{"compound": "CuFe₂S₃", "space_group": "Pnma", "method": "HSE", "computed band gap [eV]": 0.00}
{"compound": "Sr3CaZn2", "space_group": "P4/mmm", "system": "(110) surface, 8.2 Å film", "method": "HSE", "workfunction [eV]": 2.74}
{"compound": "Rb2KTlI4", "space_group": "P2/m", "system": "neutral K-on-Rb antisite (site 1 of 2), 32-atom cell, from the pure elements", "method": "LDA", "remark": "doubtful: it includes the strain energy of another functional's geometry", "formation energy [eV]": 0.11}
{"compound": "Ti₅Nb₅Mo₂", "space_group": "C2/m", "system": "neutral Ti monovacancy (V(Ti)) (next to 6 Mo, 6 Nb and 2 Ti), 36-atom cell, from the pure elements", "method": "HSE", "remark": "doubtful: it includes the strain energy of another functional's geometry", "formation energy [eV]": 3.34}
{"compound": "spinel Mg₂GeO₄", "method": "LDA", "computed widest gap in the density of states around EF [eV]": 3.373, "computed energy of the lowest unoccupied state relative to the highest occupied state [eV]": 3.373, "measured": "Mg2GeO4 (spinel, Fd-3m): optical gap 5.1 eV (film, spectroscopic ellipsometry)"}
{"compound": "BaSrBiCl", "space_group": "Cm", "method": "r²SCAN", "ΘD (elastic) [K]": 128.7}
{"compound": "AsP5", "space_group": "Cm", "system": "sheet, 3 layers", "method": "sX-LDA", "remark": "doubtful", "ionization potential [eV]": 5.24}
{"compound": "PbCd₃SeS₃", "space_group": "Cm", "method": "HSE", "incompressibility [GPa]": 34}
{"compound": "TiCoAgAl", "space_group": "P4mm", "system": "(110) surface, 12.1 Å film", "method": "GGA-PBEsol", "density of states within about 0.2 eV of the Fermi energy [states/eV per atom]": 0.771}
{"compound": "Ta₄W₃Ir", "space_group": "Pmmm", "system": "Nb substitutional on Ta (Nb(Ta)) (next to 2 Ir and 6 W), 1 in 16", "method": "r²SCAN", "density of states within about 0.4 eV of the Fermi energy [states/eV per atom]": 0.491}
{"compound": "CoPtF6", "space_group": "P-31c", "method": "PET-OMat-S (machine-learned potential)", "Hill shear modulus [GPa]": 26.82, "Young's modulus (Voigt–Reuss–Hill average) [GPa]": 67.30, "elastic stiffness constant C11 [GPa]": 67.04, "elastic stiffness constant C12 [GPa]": 25.32, "elastic stiffness constant C13 [GPa]": 36.62, "elastic stiffness constant C33 [GPa]": 88.94}
{"compound": "CuIn2Sb2", "space_group": "P21/c", "system": "(001) surface, 11.2 Å film", "method": "GGA-PBEsol", "density of states within about 0.2 eV of the Fermi energy [states/eV per atom]": 0.399}
{"compound": "ZnMoF₆", "space_group": "C2/m", "system": "freestanding sheet, 1 layer", "method": "HSE06+SOC", "computed band gap [eV]": 2.30}
{"compound": "LaAg₄Zn", "space_group": "F4̄3m", "system": "Au substitutional on Ag (Au(Ag)), 1 in 16", "method": "GGA-PBEsol", "energy of substitution [eV]": -0.52}
{"compound": "Ti₈C₃N₄", "space_group": "C2/m", "system": "B substitutional on C (B(C)) (site 2 of 2), 1 in 6", "method": "MS0", "density of states within about 0.4 eV of the Fermi energy [states/eV per atom]": 0.303}
{"compound": "Hf₃ZrCo₄Zn₂", "space_group": "C2", "method": "r²SCAN", "density of states within about 0.4 eV of the Fermi energy [states/eV per atom]": 0.803, "Hf₂Co₂Zn–Zr₂Co₂Zn mixing energy (Immm endmembers as reference) [meV/atom]": 1.303}